Computed values

| compound | space group | case | theory | remark | lattice thermal conductivity κL at 200 K [W/(m·K)] | lattice thermal conductivity κL at 400 K [W/(m·K)] | lattice thermal conductivity κL at 600 K [W/(m·K)] |
|---|---|---|---|---|---|---|---|
| monoclinic HfO2 | P21/c | interstitial F, charge -1, no free-carrier scattering, 1e20 defects/cm³, averaged over directions | PBEsol (partly with r²SCAN force constants) + T-matrix and Boltzmann transport | the same calculation in r2SCAN missed its lab check on dopants that give free carriers; the defect's scattering is probably a little low; the host's anharmonic force constants fit less well than usual | 15.7 | 8.17 | 5.73 |
| cubic BAs | F-43m | interstitial Cl, charge +1, no free-carrier scattering, 1e20 defects/cm³ | r²SCAN + T-matrix and Boltzmann transport | this method missed its lab check on dopants that give free carriers; rough, as an atom is too loosely held to be harmonic | 198 | 125 | 99.8 |